Calculated properties

optB88-vdW on rev-vdW-DF2 geometries run on clean rhenium (0001) surface, ordered monolayer of the phosphonic acid C6H7O3P (R-PO(OH)2 → RPO3H* + ½ H2, R = phenyl), 5.08 molecules per nm², 2 per cell (remark: this kind of calculation missed its lab check; such changes were mostly too negative; noisy by about 0.05 eV) finished: change in work function on coating = -2.70 eV
optB88-vdW on rev-vdW-DF2 geometries run on clean platinum (111) surface, ordered monolayer of the phosphonic acid C12H27O3P (R-PO(OH)2 → RPO3* + H2, R = dodecyl), 5 molecules per nm², 1 per cell (remark: this kind of calculation missed its lab check; such changes were mostly too negative; noisy by about 0.05 eV) finished: change in work function on coating = -1.70 eV
r²SCAN+rVV10 on rev-vdW-DF2 geometries run on TiO2 (anatase, (101) surface, no adsorbates), ordered monolayer of the carboxylic acid C8H8O2 (R-COOH → RCOO* + H*, R = benzyl, H* on a surface anion), 2.58 molecules per nm², 1 per cell (remark: this kind of calculation missed its lab check; such changes were mostly too negative) finished: change in work function on coating (the step in the vacuum level, with no band bending) = -1.29 eV
BEEF-vdW on rev-vdW-DF2 geometries run on 4H-SiC(0001), with one OH on each top Si atom, ordered monolayer of the aminosilane C15H36N2Si (O-H* + R-SiMe2(NMe2) → O-SiMe2R* + HNMe2, R = 11-aminoundecyl), 3.05 molecules per nm², 1 per cell (remark: this kind of calculation missed its lab check; on the hexagonally stacked one of this polytype's two terraces; such changes were mostly too negative; the uncoated slab has two close forms, which differ in work function) finished: change in work function on coating (the step in the vacuum level, with no band bending) = -0.55 eV
optB88-vdW on rev-vdW-DF2 geometries run on clean tantalum (110) surface, ordered monolayer of the amine C10H6F17N (R-NH2 → RNH2*, R = 1H,1H,2H,2H-perfluorodecyl), 3.72 molecules per nm², 2 per cell (remark: this kind of calculation missed its lab check; such changes were mostly too negative; noisy by about 0.05 eV) finished: change in work function on coating = -1.24 eV
rev-vdW-DF2 run on bare (110) surface of RuAl, ordered monolayer of the carboxylic acid C19H38O2 (R-COOH → RCOO* + ½ H2, R = octadecyl), 3.99 molecules per nm², 1 per cell (remark: this kind of calculation missed its lab check; r2SCAN+rVV10's magnetism here may be an artefact; such changes were mostly too negative) finished: change in work function on coating = -1.44 eV
rev-vdW-DF2 run on bare (10-10) surface of GaN, ordered monolayer of the thiol C11H25NS (R-SH → RS* + H*, R = 11-aminoundecyl, H* on a surface anion), 4.06 molecules per nm², 2 per cell (remark: this kind of calculation missed its lab check; such changes were mostly too negative) finished: change in work function on coating (the step in the vacuum level, with no band bending) = -1.03 eV
rev-vdW-DF2 run on bare tetragonal SrTiO3(001), SrO-ended, ordered monolayer of C6H6O (R-OH → RO* + H*, R = phenyl, H* on a surface anion), 3.3 molecules per nm², 1 per cell (remark: this kind of calculation missed its lab check; such changes were mostly too negative) finished: change in work function on coating (the step in the vacuum level, with no band bending) = 2.12 eV